We ran PET-MAD-S 1.6 (machine-learned potential) on Al2CNW4 (space group P-3m1) and found that its lowest q = 0 optical phonon frequency ν_opt (minus sign if imaginary) is 50.31 cm⁻¹.